* NiAs-type MgSe: PBEsol relative energy vs. the wurtzite polymorph -35.57 meV/atom
* GaN [P4$_2$/mnm]: RPA@r2SCAN relative energy vs. the wurtzite polymorph 59.96 meV/atom
* BeS [P-3m1]: RPA@r2SCAN relative energy vs. the wurtzite polymorph 144.0 meV/atom
* BeTe [F-43m]: PBEsol+D3(BJ) (remark: doubtful: it includes the strain energy of another functional's geometry) relative energy vs. the wurtzite polymorph -6.16 meV/atom
* rock-salt LaN [Fm-3m]: PBEsol relative energy vs. the wurtzite polymorph -27.24 meV/atom
* AlN [R3m]: PBEsol+D3(BJ) (remark: doubtful: it includes the strain energy of another functional's geometry) relative energy vs. the wurtzite polymorph 14.05 meV/atom
* NaCl-type ZnSe: PET-OMAD-S (machine-learned potential) relative energy vs. the wurtzite polymorph 254.3 meV/atom
* CdO [Pm-3m]: SevenNet-0 (machine-learned potential) relative energy vs. the wurtzite polymorph 402.8 meV/atom